Simulation summary

When Sc on Si's site next to Ti on Si's site in 4H-SiC (P63mc) (4H polytype, charge 0, spin 1/2, on the quasi-cubic site of Si and the quasi-cubic site of Si, about C1 symmetry, nucleus: Si with 4 C at 1.86 to 1.88 Å, 1.86 Å from the atom with the most spin, mean of 2 alike) is calculated with r²SCAN on HSE06 geometries (remark: the isotropic part lacks core polarization), the isotropic hyperfine interaction with the ²⁹Si nucleus is 25.5 MHz and the b(²⁹Si) (A∥ = a + 2b) is 0.60 MHz.